Calculated properties

HgSbAs in C2/m was studied in optB88-vdW, where its density of states within about 0.2 eV of the Fermi level equals 0.324 states/eV per atom.
Within r2SCAN+rVV10, Cr₆SnP in Pm-3 is found to have a density of states within about 0.2 eV of the Fermi level of 0.745 states/eV per atom.
Within TASK, Y₄HfPt₅ in P4/mmm is found to have a density of states within about 0.2 eV of the Fermi level of 0.529 states/eV per atom.
A two-dimensional crystal of MoReSe₄ (-0.5% uniaxial strain along the shortest lattice vector) was studied in r2SCAN, where its density of states within about 0.2 eV of the Fermi level equals 0.486 states/eV per atom, its energy relative to the unstrained cell equals 0.176 meV/atom and its uniaxial stress, positive in tension equals -0.377 N/m.
ordered SrMg₀.₅Hg₀.₅As₂ in I-4m2 was studied in r2SCAN, where its density of states within about 0.2 eV of the Fermi level equals 0.149 states/eV per atom.
Ge2SnC2 in C2/m was studied in r2SCAN (remark: doubtful: the k-mesh, or the interpolation on it, may be too coarse), where its density of states within about 0.2 eV of the Fermi level equals 0.226 states/eV per atom.
PdNb2Te6 in C2/m (-4.5% uniaxial strain along [010], other dimensions held) was studied in rVV10, where its density of states within about 0.2 eV of the Fermi level equals 0.262 states/eV per atom, its energy relative to the unstrained cell equals 17.11 meV/atom and its uniaxial stress, positive in tension equals -4.684 GPa.
Within rMS-RPBEl, TaMoPt₈ in Cmmm (remark: doubtful: the average over energy may be far from the value at the Fermi level itself, and can even change the other way) is found to have a density of states within about 0.2 eV of the Fermi level of 1.069 states/eV per atom.
Within PBEsol, B₅PBi₂Sb₂ in Imm2 is found to have a density of states within about 0.2 eV of the Fermi level of 0.035 states/eV per atom.
Within r2SCAN+D3(BJ), 1T-Nb₂CS₂ (under an applied pressure of 0.5 GPa) is found to have a density of states within about 0.2 eV of the Fermi level of 0.285 states/eV per atom.
Sc₅Ag₄Zn in P4/mmm was studied in r2SCAN+SOC, where its density of states within about 0.2 eV of the Fermi level equals 0.744 states/eV per atom.
Ba₂AgCu₄Sb₃ in P-4m2 was studied in BEEF-vdW (remark: doubtful), where its density of states within about 0.2 eV of the Fermi level equals 0.296 states/eV per atom.
Within LDA+SOC, NiAs-type AlAs in P63/mmc (-1% uniaxial strain along [0001]) is found to have a density of states within about 0.2 eV of the Fermi level of 0.178 states/eV per atom and a mean Fermi velocity of 7.126 10⁵ m/s.
Within PBEsol, Hf₂IrPtCu₂Al₂ in P-4m2 (in the Ti₂IrPtCu₂Al₂ lattice) is found to have a density of states within about 0.2 eV of the Fermi level of 0.470 states/eV per atom.
Within AM05, MnPdPtNi in Pmmm (in the MnCoPtNi lattice) is found to have a density of states within about 0.2 eV of the Fermi level of 0.969 states/eV per atom, a spin polarisation near the Fermi level of 22.35 % and a largest spin moment on one atom of 3.180 μB.
WP₂ in I4/mcm was studied in rev-vdW-DF2, where its density of states within about 0.2 eV of the Fermi level equals 0.567 states/eV per atom.